{"compound": "bare Pt(111)", "system": "ordered monolayer of the phosphonic acid C11H26NO3P (R-PO(OH)2 → RPO3H* + ½ H2, R = 11-aminoundecyl), 4.28 molecules per nm², 2 per cell", "method": "optB88-vdW on rev-vdW-DF2 geometries", "remark": "this kind of calculation missed its lab check; such changes were mostly too negative; noisy by about 0.05 eV", "work function difference (coated minus uncoated) [eV]": -2.83}
{"compound": "a Si vacancy near the interface of ZrO2/SiO2 on Si(001)", "system": "1.7 Å into the Si from interface 1, the upper (001) face of Si against SiO2, at a site bonded to 4 Si", "method": "TASK", "remark": "one site in one model; a nearby site is lower; a lower state of another sort isn't counted; the defect moves or rebonds away from this site; includes a wider rearrangement of the stack; the same calculation in HSE06 missed its lab check", "effective electron correlation energy, U_eff, of the defect in charge state +1 [eV]": 0.21, "effective electron correlation energy, U_eff, of the defect in charge state 0 [eV]": 0.37}
{"compound": "gas-phase reaction InMe2(NiPr2) → InHMe2 + iPrN=CMe2", "method": "transition-state theory on CCSD(T)//PBE0-D3(BJ)", "remark": "not checked against measurements", "log10 of the high-pressure-limit rate constant in s⁻¹ at 200 °C": -0.6, "log10 of the high-pressure-limit rate constant in s⁻¹ at 300 °C": 1.9}
{"compound": "a-In–Ga–Zn–O with cation ratio In:Ga:Zn = 1:3:2", "system": "O atom (bonded to 1 In, 1 Ga and 1 Zn; 3.77 Å from the defect) at an O vacancy with one H 3.6 Å away (charge -1; as H on metal; the missing O was bonded to 1 Ga and 3 Zn; the metals nearest to the vacant site are Zn at 1.2 Å, Ga at 1.6 Å, Zn at 2.4 Å, Ga at 3.0 Å and Ga at 3.5 Å)", "method": "r²SCAN", "remark": "such values missed their lab check; a learned potential made the glass; metals trap two of the electrons, and in HSE06 such forms are almost never as stable as charge +1", "C_Q(¹⁷O) [MHz]": 4.33, "quadrupolar asymmetry": 0.26}
{"compound": "a-In-Zn-O (cation ratio In:Zn = 1:1)", "system": "Zn atom (bonded to 4 O at 1.89 to 1.98 Å), sample 7, generated by quenching, no defect introduced", "method": "HSE06 on r2SCAN geometries", "remark": "such values missed their lab check; a learned potential made the glass; the sign means little, as η is near 1", "⁶⁷Zn quadrupole coupling constant (C_Q) [MHz]": -13.8}
{"compound": "MgZnO₂ (Pmc21) with 6.25% of the Mg sites occupied by Ce (1.3×10²¹ cm⁻³)", "system": "ordered alloy, periodically repeated neutral dopants, lattice constants fixed at the undoped r2SCAN values, no SOC", "method": "LAK on r2SCAN geometries", "remark": "not checked against measurements", "mean energy of the second-lowest majority-spin Ce f level in the conduction band (above the valence band edge) [eV]": 4.80, "bottom of the second-lowest majority-spin Ce f level in the conduction band (above the valence band edge) [eV]": 4.45, "top of the second-lowest majority-spin Ce f level in the conduction band (above the valence band edge) [eV]": 5.28, "filling of the second-lowest majority-spin Ce f level in the conduction band [%]": 0.0, "share on Ce of the second-lowest majority-spin Ce f level in the conduction band [%]": 83}
{"compound": "elemental silicon", "system": "nearest-neighbor Zn_Si–Naᵢ pair, spin state with total moment 1 μB for defect charge 0 and 0 μB for defect charge -1", "method": "r2SCAN + one-dimensional multiphonon theory with HSE06 coupling", "remark": "less sure for a partly filled level; depends on the cell's size; from an extrapolated curve; other routes probably dominate; such values missed their lab check badly, and real capture can be far faster", "electron capture cross section by direct multiphonon emission at 300 K for the defect in charge state 0 [cm²]": 2.8e-23}
{"compound": "dissociation of adsorbed TaBr₅ into adsorbed TaBr₄ and adsorbed Br on the Al-terminated (110) surface of Al₃Ta precovered with 7.2 Br per nm²", "system": "in-plane cell area 1.4 nm²", "method": "r2SCAN+rVV10//rev-vdW-DF2", "remark": "the same calculation in rev-vdW-DF2 missed its lab check on clean surfaces' barriers; the surface itself rearranges; the layer has a lower arrangement that the search missed; the layer rearranges into a higher form than its reference, and a lower one may exist; may include a further rebuilding of the surface; only an estimate, as no saddle converged", "activation barrier relative to the adsorbed reactant [eV]": 0.98}
{"compound": "C diffusion in the fcc Cu matrix, away from grain boundaries", "method": "r²SCAN", "remark": "this method missed its lab check", "hopping barrier of interstitial C [eV]": 1.16}
{"compound": "elementary step Si₂H₆* → SiH₃SiH₂* + H* on Mo₃Si(110) (Si termination) with N(CH₃)₂ pre-adsorbed at 3.7 per nm²", "system": "in-plane cell area 1.35 nm²", "method": "harmonic transition-state theory on optB88-vdW//rev-vdW-DF2", "remark": "the same calculation in rev-vdW-DF2 missed its lab check on clean surfaces' barriers; the layer rearranges into a higher form than its reference, and a lower one may exist; an adsorbate has partly split; the saddle has no imaginary mode on a rigid slab; the search may have missed a lower arrangement of the layer", "log10 of the backward rate constant in site⁻¹ s⁻¹ at 300 °C and unit coverages": 9.1}
{"compound": "the gas-phase abstraction ScCp2Cl + SiCl3 → ScCp2 + SiCl4", "method": "transition-state theory with Eckart tunneling on ωB97M-V//ωB97X-D3(BJ)", "remark": "not checked against measurements; in ωB97M-V at 300 °C it's limited by the products' separation, so only an upper bound; overstated, as the saddle lies below the reactants", "log10 of the ratio of reaction rate to collision rate at 100 °C in the high-pressure limit": -3.3, "log10 of the ratio of reaction rate to collision rate at 200 °C in the high-pressure limit": -2.9, "log10 of the ratio of reaction rate to collision rate at 300 °C in the high-pressure limit": -2.8, "log10 of the ratio of reaction rate to collision rate at 400 °C in the high-pressure limit": -3.2}
{"compound": "rhombohedral LaAlO3", "space_group": "R-3c", "system": "interstitial H next to interstitial H, charge 0, Ci symmetry, local vibrational mode: the 4th highest of 5, mainly a rattling of the whole H2 molecule", "method": "r²SCAN", "fraction of the mode's kinetic energy on one of the two H atoms of the defect": 0.46, "fraction of the mode's kinetic energy on the other of the two defect H atoms": 0.46, "vibration angle from the c-axis for the other defect H atom [°]": 51}
{"compound": "added chlorine atom in amorphous Ti₄₂Si₈N₅₀", "system": "in one cell, at the most stable site, with nearby atoms Ti 2.45, Ti 2.50, Ti 2.56, Ti 2.60, N 2.78, Si 2.81 Å away", "method": "r²SCAN", "remark": "a most stable site has a host atom moved to another place, and a lower one may have been missed; a learned potential made the glass", "Bader atomic charge q(Cl) [e]": -0.77, "approx. partial volume V_Cl [Å³]": -0.2, "maximum atomic displacement in the host (occurring for N) [angstrom]": 3.16}
{"compound": "Na and In co-doped wurtzite ZnO (25% and 25% of cation sites, respectively)", "system": "zero stress, single Zn₂₄Na₁₂In₁₂O₄₈ SQS, monodomain state", "method": "r2SCAN+rVV10", "remark": "not checked against measurements; functionals disagree widely", "e33 piezoelectric coefficient [C/m²]": 2.47}
{"compound": "SiHI₂ adsorbed on Ni-terminated δ-Ni₂Si(100) (axes b < a < c) precovered with 5.7 I per nm²", "system": "in-plane cell area 1.05 nm²", "method": "rev-vdW-DF2", "Bader charge on the adsorbate (net) [e]": 0.00, "work-function difference between the surface with and without the adsorbate [eV]": 0.11, "largest harmonic frequency of the adsorbed species [cm-1]": 2123}
{"compound": "single Hf atom on free-standing ML 1T-HfSe₂ with a top-bottom Se vacancy pair at the shortest possible separation", "system": "relaxed adsorption geometry", "method": "r2SCAN+rVV10", "remark": "the spin state depends on the k-mesh", "Hirshfeld spin moment of Hf [μ_B]": 0.17, "total magnetic moment [μ_B]": 2}
{"compound": "amorphous Ga-Zn oxide (Ga:Zn = 1:1)", "system": "O atom (bonded to 2 Ga and 1 Zn; 3.46 Å from the defect) at an O vacancy (charge +2; the missing O was bonded to 2 Ga and 1 Zn; nearest metals Ga at 1.7 Å, Ga at 2.0 Å, Zn at 2.3 Å, Ga at 2.6 Å and Ga at 2.7 Å)", "method": "r²SCAN", "remark": "such values missed their lab check; a learned potential made the glass", "C_Q(¹⁷O) [MHz]": -3.56, "quadrupolar asymmetry": 0.72}
{"compound": "o-hafnium dioxide", "space_group": "Pca2₁", "system": "Co_Hf", "method": "HSE", "remark": "this method missed its lab check on levels", "zero-phonon line (ZPL) for electron capture at q = -1 [eV]": 4.06, "reorganisation energy λ for electron capture by a centre of charge -1 [eV]": 1.23, "average phonon energy for electron capture in charge state -1 [meV]": 71, "lower bound on the Huang–Rhys factor S for electron capture in charge state -1": 17.4, "classical nonradiative multiphonon (NMP) barrier for electron capture in charge state -1 [eV]": 1.62, "emission peak energy for radiative electron capture in charge state -1 [eV]": 2.83}
{"compound": "hafnium zirconate", "space_group": "Pc", "system": "nearest-neighbor La_Zr–Si_Hf pair, polar orthorhombic phase, Hf and Zr in alternate (001) planes, charge 0, spin 1/2, about C1 symmetry, nucleus: Hf with 7 O at 1.99 to 2.25 Å, 1.99 Å from the atom with the most spin", "method": "r2SCAN on HSE06 geometries", "remark": "a lower, rearranged state exists; the isotropic part lacks core polarization", "¹⁷⁷Hf isotropic hyperfine parameter a_iso [MHz]": -22.2, "axial part (A∥ − A_iso)/2 of the ¹⁷⁷Hf hyperfine tensor [MHz]": -0.65}
{"compound": "wurtzite GaN", "space_group": "P63mc", "system": "Sn on Ga's site next to interstitial N, charge 0, C1 but nearly Cs symmetry, local vibrational mode: the 3rd highest of 4, in a phonon gap", "method": "r²SCAN", "remark": "its lab check passed, but had no case like this", "harmonic wavenumber shift Δν for ¹⁵N-for-¹⁴N substitution at the defect's nitrogen atom [cm-1]": -6.2, "harmonic isotopic shift on substituting ¹⁵N for ¹⁴N at a site 1.57 Å from the defect's N [cm-1]": -6.1}
{"compound": "bare AlN (112̄0) surface", "system": "neutral S atom on N's site, in-plane supercell area of 1.07 nm²", "method": "r2SCAN+rVV10", "remark": "its k-points omit Γ, so the gap may be too wide; the reference has a trapped carrier, so it depends on that one's depth", "highest occupied level of the slab (with S in the third atomic layer, relative to vacuum) [eV]": -3.39, "lowest unoccupied level of the slab (with S in the third atomic layer, relative to vacuum) [eV]": -2.49, "highest occupied level of the slab (with S in the fourth atomic layer, relative to vacuum) [eV]": -3.35, "lowest unoccupied level of the slab (with S in the fourth atomic layer, relative to vacuum) [eV]": -2.51}
{"compound": "hydroxylated α-Al2O3(0001), with 15.3 bridging OH per nm²", "system": "O atom (in CH3AlClO3; bonded to 2 O) of the adsorbed product of the step O-AlMeCl* + O3 → O-AlCl(CH2-OOOH)* (earlier: AlMe2Cl monomer binds at O-H and loses Me as CH4), coverage 0.73 per nm²", "method": "PBEsol ΔSCF on r2SCAN+rVV10 geometries", "remark": "not checked against measurements; the product may have lower forms; less sure, as electrons probably drifted into a level that the hole pulls down", "ΔBE(O 1s) relative to the O atom bonded to 2 O atoms in O₃(g) [eV]": -8.30}
{"compound": "C_i near the SiO₂/4H-SiC interface on the polar c-plane faces", "system": "6.1 Å into 4H-SiC from interface 2, C face (0001̄) of 4H-SiC against SiO₂, bonded to 1 C + 2 Si at charge +2 and to 4 Si at charge -2", "method": "HSE", "remark": "one site in one model; a lower state of another sort isn't counted; the defect moves or rebonds away from this site; its depth differs with its charge; this method missed its lab check", "effective electron correlation energy, U_eff, of the defect in charge state -1 [eV]": 0.10}
{"compound": "W on Hf's site near the interface of amorphous HfO2 on monolayer WS2", "system": "2.8 Å into the amorphous HfO2 from interface 1, at a site bonded to 6 O, Fermi level at the VBM of monolayer WS2, against bcc W and hcp Hf", "method": "r2SCAN+rVV10", "remark": "one site in one model; not converged with the cell's size; not checked against measurements", "formation energy (q = +2) [eV]": 1.99, "formation energy (q = +1) [eV]": 3.82}